1. ordered GaTe0.375Se0.375S0.25 [Pm]: DFT-LDA average electron effective mass 0.12 m₀